crystal  symmetry  case  theory  result
RhCoZnGa  F-43m  point defect Ga(Rh) (q = 0), 32-site supercell  DFT (PBEsol)  density of states within about 0.4 eV of the Fermi level 0.457 states/eV per atom
BaPd2Au  R-3m  (11-20) surface, 6.9 Å film  DFT (r2SCAN)  work function 3.46 eV